Within PBE0-D3(BJ)//ωB97X-D3(BJ), the gas-phase dissociation SeMe(NiPr2) → SeMe + NiPr2 (remark: not checked against measurements) is found to have a bond dissociation energy at 0 K of 1.90 eV.
A Ga atom (neighbours O at 1.83, 1.83, 1.86 and 1.90 Å; nearest metal Ga at 3.07 Å) in non-crystalline Ga₂O₃ (non-defective cell, melt-quench realization 5) was studied in r²SCAN ΔSCF (remark: not checked against measurements; a learned potential made the glass), where its core-level Ga 2p binding-energy shift (relative to its element's mean in the defect-free film) equals 0.13 eV.
Within r²SCAN + dilute-defect thermodynamics, a single additional Al atom in Ni-Al compound Ni₅Al₃ in Cmmm (on the Ni sublattice, displacing the host Ni, axes chosen with a < b) (remark: not checked against measurements; may not be converged with the cell's size; may depend on the cell's size) is found to have an effective formation energy at low temperature (stoichiometric crystal) of 4.17 eV.
Within PBEsol at r²SCAN's lattice, a N self-interstitial paired with a Mn substitutional on Ga in α-gallium nitride (charge -1, Cs symmetry, local vibrational mode: the 2nd highest of 3) (remark: may lie within the host's longitudinal optical band) is found to have a harmonic wavenumber of 760 cm-1.
gaseous Zn(tBu)2 (name: bis(tert-butyl)zinc) was studied in G0W0@ωB97X-D3(BJ)//ωB97X-D3(BJ) (remark: not checked against measurements), where its binding energy of occupied level 8 (counted from the highest, with levels of like energy grouped) equals 14.7 eV, its binding energy of occupied level 9 (counted from the highest, with levels of like energy grouped) equals 14.8 eV, its binding energy of occupied level 10 (counted from the highest, with levels of like energy grouped) equals 15.1 eV, its binding energy of occupied level 11 (counted from the highest, with levels of like energy grouped) equals 15.2 eV, its binding energy of occupied level 12 (counted from the highest, with levels of like energy grouped) equals 16.0 eV and its binding energy of occupied level 13 (counted from the highest, with levels of like energy grouped) equals 16.3 eV.
Within r²SCAN+rVV10, a bilayer of α-In2Se3-type In2Te3 (fourfold side down) sliding from AbBcA BaAcB to AbBcA CbBaC stacking (anion positions in capital letters, lowest atomic plane first) (remark: not checked against measurements) is found to have a magnitude of the electrostatic potential step across a lone α-In2Se3-type In2Te3 layer on this lattice of 1.005 V.
The reaction La-O-H* + ZnEt2 → La-O-ZnEt* + C2H6 (next cycle's ligand exchange; following O-H* + LaCp3 → O-La(C5H5)2* + CpH and then O-La(C5H5)2* + H2O → O-La(C5H5)(OH)* + CpH and then O-La(C5H5)(OH)* + H2O → O-La(OH)2* + CpH; the grafted La is bonded to two O and two OH of the surface) on (101) surface of α-cristobalite SiO₂ with 4.9 Q³ silanols per nm² (1.63 nm² surface cell) was studied in r²SCAN+rVV10 (remark: the starting surface has a lower form; charges from the smooth valence density), where its Bader charge of the reacting O atom at the transition state equals -1.32 e, its Bader charge of the reacting H atom at the transition state equals 0.48 e, its Bader charge of the reacting Zn atom at the transition state equals 0.93 e and its Bader charge of the reacting C atom at the transition state equals -0.34 e.
An O atom (bonded to 2 Si at 1.62 to 1.63 Å with an angle of 136°; 4.8 Å from the defect's centre; 2.6 Å into the amorphous SiO2 from the interface) at an O vacancy (charge 0; 4.8 Å into the amorphous SiO2 from the interface) in a stack of amorphous Al2O3 on amorphous SiO2 was studied in HSE06 hybrid DFT (remark: one small model of the interface), where its intrinsic-atomic-orbital (IAO) charge of O (ground state) equals -0.91 e.
antipolar o-ZrO₂ (Pbca) doped with 3.12 cat.% La and with Cl on 1.56% of the anion sites (zero stress, one Zr₃₁LaO₆₃Cl special quasirandom structure (SQS)) was studied in DFT (PBEsol) (remark: not checked against measurements), where its energy relative to the polar Pca21 phase equals -13.5 meV per formula unit.
Within B3LYP-D4/C-PCM with no outer waters, [Bi(C₃H₄N₂)₂(H₂O)₆]³⁺(aq) (dodecahedral, singlet, ligand bound by 2 ring N, protonated at ring N ×2; ligand, in any protonation state: imidazole) is found to have a O-H bond length of the most positive H of 0.972 Å, a zero-point energy of 763.0 kJ/mol and a coordination number of Bi of 8.
Within HSE06 ΔSCF, a Zr atom (bonded to 6 O at 2.05 to 2.38 Å; 2.1 Å from the defect's centre; 4.9 Å into the amorphous Hf0.5Zr0.5O2 from the other interface) at an O vacancy (charge -2; 5.6 Å into the amorphous Hf0.5Zr0.5O2 from the interface) in a stack of amorphous Hf0.5Zr0.5O2 on amorphous SiO2 (remark: atoms' shifts narrowly missed their lab check; one small model of the interface; includes a wider rearrangement of the stack) is found to have a core-level Zr 3d binding-energy shift (relative to the mean line inside the amorphous Hf0.5Zr0.5O2 without the defect) of -2.48 eV.
the cleavage of the Si–O bond by aqueous HF₂⁻ in the Si(OH)₂F-OSiH₃ cluster model of SiO₂ (6 additional explicit water molecules, 1 M etchant, associative pathway, not the lowest path found) was studied in ωB97M-V/SMD//B3LYP-D4 (remark: this method missed its lab check), where its Gibbs energy barrier at 25 °C (largest rise from the reactants or any minimum reached first) equals 40.1 kJ/mol.
Within PBEsol on r²SCAN geometries, Li diffusing interstitially in ZrC (zirconium carbide) in Fm3̄m (remark: not checked against measurements) is found to have a migration barrier (in all three dimensions) of 1.46 eV and a solution energy at the highest saddle (against bulk Li) of 4.68 eV.
[Cr(C₂H₇NO)(C₂H₈NO)(OH)(H₂O)₂]³⁺(aq) (octahedral, quartet, ligand bound by 2 alcohol OH and 1 amine N, protonated at amine N and coordinated alcohol O ×2; ligand, in any protonation state: ethanolamine) was studied in B3LYP-D4/C-PCM with no outer waters, where its shortest bond length from Cr to the ligand's alcohol OH equals 2.056 Å, its longest bond length from Cr to the ligand's alcohol OH equals 2.061 Å, its bond length from Cr to the ligand's amine N equals 2.060 Å, its bond length from Cr to hydroxide equals 1.876 Å, its shortest bond length from Cr to water equals 2.017 Å and its longest bond length from Cr to water equals 2.026 Å.
Within DFT (PBEsol), the Sb solute atom at the (100) surface of Cu (copper) in Fm3̄m (stepped (9 1̄ 1) surface without reconstruction, 11.4 Å terraces, steps parallel to [011], one first-layer Cu at the bottom of the step replaced by Sb every 7.6 Å along the step) is found to have a height above the unrelaxed step edge of -1.13 Å, an offset from the unrelaxed step edge towards the lower terrace of 1.67 Å and a shortest Sb-Cu distance of 2.48 Å.
A Hf atom (bonded to 6 O at 1.94 to 2.23 Å; 2.9 Å from the defect's centre; 3.0 Å into the monoclinic HfO2(010) from the electrode's outer plane) at H on O's site (2.0 Å into the monoclinic HfO2(010) from the electrode's outer plane) in a stack of TiN(001)/m-HfO₂(010)/TiN(001) stack with 7.5 extra O atoms per nm² was studied in r²SCAN ΔSCF (remark: atoms' shifts narrowly missed their lab check; one small model of the interface; includes a wider rearrangement of the stack; atoms move off their sites; the frozen core made Hf's shifts 21% too large in test molecules), where its core-level Hf 4f binding-energy shift (relative to the same atom without the defect) equals 0.02 eV.
substitutional C at the O site with added H near the interface between amorphous Al₂O₃ and bixbyite In₂O₃(001) (distance to interface 1: 6.2 Å, bixbyite In₂O₃ side) was studied in r2SCAN meta-GGA (remark: one site in one model; includes a wider rearrangement of the stack; not checked against measurements), where its binding energy (positive if bound) relative to a free H atom (charge +3 before and after) equals 3.12 eV, its binding energy (positive if bound) relative to a free H atom (charge +2 before and after) equals 2.82 eV and its binding energy (positive if bound) relative to a free H atom (Fermi level at the CBM of bixbyite In2O3) equals 3.01 eV.
Within RPBE//rev-vdW-DF2, the reaction Al(CH₃)₂Cl* → Al(CH₃)Cl* + CH₃* on Al/Co-terminated CoAl(110) precovered with 6.6 Cl per nm² (0.91 nm² surface supercell) (remark: may include the slab's own magnetism; the program warned about an electronic state; the layer rearranges into a higher form than its reference, and a lower one may exist; any barrier to entering the layer is left out) is found to have an energy of the transition state relative to the gas-phase reactant of 1.59 eV.
Within LAK on r²SCAN geometries, a hydroxyl's O at interstitial H (charge -1; with two electrons trapped on metals) in amorphous InZnO_x (In/Zn = 2/1) (remark: such values missed their lab check; a learned potential made the glass; most sites may ionize in a larger cell; some sites aren't minima in HSE06; most sites include a lasting rearrangement of the glass; most sites are probably less stable than at charge +1) is found to have a size of the quadrupole coupling C_Q of ¹⁷O (mean over the 6 sites where it's bonded to 3 In) of 5.32 MHz, a size of the quadrupole coupling C_Q of ¹⁷O (mean over the 3 sites where it's bonded to 1 In and 1 Zn) of 5.00 MHz and a size of the quadrupole coupling C_Q of ¹⁷O (mean over the 9 sites where it's bonded to 1 In and 2 Zn) of 6.05 MHz.
the niobium boride Nb₅B₆ in Cmmm (in the setting with a < b) was studied in HSE06 hybrid DFT (remark: not checked against measurements), where its ballistic conductance per area (across the (111) plane) equals 0.572 ×10¹⁵ S/m² and its ballistic conductance per area (mean over all planes) equals 0.580 ×10¹⁵ S/m².
A Cl atom (bonded to B, and to Zn of the surface; one of 2 alike) of intact adsorbed BCl3 on hydroxylated wz-ZnO(0001) (5.6 μ-OH nm⁻²) (adsorbed at a surface density of 0.92 × 10¹⁴ per cm²) was studied in r²SCAN ΔSCF on r²SCAN+rVV10 geometries (remark: not checked against measurements; the slab has an unscreened polarization field; at best metastable, as a reacted form is lower; a bond of the surface opens), where its core-level Cl 2p3/2 binding-energy shift (relative to Cl bonded to B in gaseous BCl3) equals -5.17 eV, its initial-state part of the Cl 2p3/2 shift (relative to Cl bonded to B in gaseous BCl3) equals -3.27 eV and its final-state (screening) part of the Cl 2p3/2 shift (relative to Cl bonded to B in gaseous BCl3) equals -1.90 eV.
A Co substitutional on Ti in tetragonal STO in I4/mcm (charge -2, spin 3/2, about Ci symmetry, nucleus: Ti with 6 O at 1.81 to 2.05 Å, 3.86 Å from the atom with the most spin, mean of 4 alike) was studied in HSE06 hybrid DFT (remark: not checked against measurements; some of the distortion may be the host's own), where its quadrupole coupling eQVzz/h of ⁴⁷Ti equals -19.4 MHz and its field-gradient asymmetry η equals 0.29.
pyridine adsorbed on 4H-SiC(000-1), with one H on each top C atom (undissociated, 1.02 molecules/nm²) was studied in HSE06-D3//r²SCAN+rVV10 (remark: not checked against measurements), where its adsorption energy (negative if bound) equals -0.51 eV.
Within rev-vdW-DF2//r²SCAN+rVV10, the etch step (*N)3Si(NH2) + HF(g) + HF(g) → (*N)3SiF + HF(g) + NH3(g) (HF replacing NH2, with a second HF as the proton's relay) on amorphous Si3N4 with 4.3 NH2 and 4.3 NH per nm² (Si site with initial Si–N bond lengths of 1.73, 1.73, 1.79 and 1.79 Å, cell area 1.16 nm²) (remark: r2SCAN+rVV10 missed its lab check on barriers; a higher saddle may lie on the way; its edge-sharing tetrahedra may be unusually reactive; one patch of a glass that a learned potential made; one site of one small amorphous model; the saddle covers only a later part of the step; the saddle covers only part of the step; the surface is metastable, as it has a lower form) is found to have a reverse barrier (from the adsorbed products) of 0.85 eV.
He migration by the interstitial mechanism in TiSi in Pnma was studied in PBEsol on rescaled r²SCAN geometries (remark: not checked against measurements), where its migration barrier for diffusion in three dimensions (without zero-point energy) equals 0.99 eV and its migration barrier for diffusion in three dimensions (with zero-point energy from r2SCAN) equals 1.02 eV.
Within optB88-vdW//rev-vdW-DF2, the decomposition of surface-bound Ir(CH₂CHCH₂)₃ to surface-bound Ir(CH₂CHCH₂)₂(CH₂CHCH) and H on Ir(111) with 1.9 coadsorbed CH₂CHCH₂ per nm² (1.61 nm² surface supercell) (remark: the same calculation in rev-vdW-DF2 missed its lab check on clean surfaces' barriers; any barrier to entering the layer is left out) is found to have an energy of the transition state relative to the gas-phase reactant of -0.38 eV.
Within r²SCAN ΔSCF on r²SCAN+rVV10 geometries, a Si atom (bonded to N and 3 C) of intact adsorbed SiMe3(NMe2) on pristine bixbyite-type In₂O₃(111) (adsorbed at a surface density of 0.56 × 10¹⁴ per cm²) (remark: its lab check passed, but had no case like this) is found to have a core-level Si 2p3/2 binding energy (from the vacuum level of the adsorbate-free surface, calibrated to one measured line) of 106.30 eV.
Within HSE06 ΔSCF on r²SCAN+rVV10 geometries, an O atom (in H2O; bonded to 2 H, and to In of the surface; donating an H bond to O) of reacted H2O2 (split into O (on P) and H2O (on In)) on clean InP(110) (adsorbed at a surface density of 0.68 × 10¹⁴ per cm²) (remark: its lab check passed, but had no case like this; other products may be lower) is found to have a core-level O 1s binding energy (from the vacuum level of the adsorbate-free surface, calibrated to one measured line) of 537.52 eV.
Within PBEsol on rescaled r²SCAN geometries, a free-standing 1.86 nm diameter [100] nanowire of TaAs in I41md (54 atoms per repeat, as Ta27As27) (remark: not checked against measurements; partly reconstructed from the ideal cut) is found to have an excess energy over the bulk crystal (0 K) of 0.563 eV/atom and an excess energy per nominal surface area (0 K) of 2.45 J/m².
a C vacancy near the 4H-SiC/nitrided SiO₂ interface, polar faces (0.8 Å into the 4H-SiC from interface 2, the C face, (000-1), of 4H-SiC against nitrided SiO2, at a site bonded to 1 O + 3 Si, Fermi level at the VBM of 4H-SiC, against graphite) was studied in HSE06 hybrid DFT (remark: one site in one model; not checked against measurements), where its formation energy (charge +1) equals -0.21 eV, its formation energy (charge 0) equals 0.54 eV, its formation energy (charge -1) equals 3.86 eV and its formation energy (charge -2) equals 7.29 eV.
Within HSE06 hybrid DFT, a missing O atom paired with a Mg substitutional on Zr in monoclinic zirconium dioxide in P2₁/c (charge -1, spin 1/2, on the O site with 3 Zr at a mean 2.09 Å, about C1 symmetry, nucleus: Zr with 6 O at 2.05 to 2.26 Å, 3.43 Å from the atom with the most spin) (remark: hardly checked against measurements for such a metal; much of the isotropic part may be the PAW potential's error; the isotropic part is numerically unsure by about 3 MHz; the orbital term is left out, and may be large; the isotropic part lacks core polarization) is found to have an isotropic ⁹¹Zr hyperfine coupling a of -51.7 MHz.
A Zn atom (neighbours O at 1.92, 1.97, 2.02 and 2.03 Å; nearest metal In at 2.91 Å; 1.92 Å from the defect) at an O vacancy (charge +2; the missing O was bonded to 2 In and 1 Zn; nearest metals Zn at 1.9 Å, In at 1.9 Å, In at 2.3 Å, In at 3.1 Å and In at 3.2 Å) in a-InGaZnO (In:Ga:Zn = 4:1:1) was studied in r²SCAN ΔSCF (remark: not checked against measurements; a learned potential made the glass; without the cell's charged background, about 0.2 eV higher per unit of positive charge), where its core-level Zn 2p binding-energy shift (relative to its element's mean in the defect-free film) equals 0.08 eV.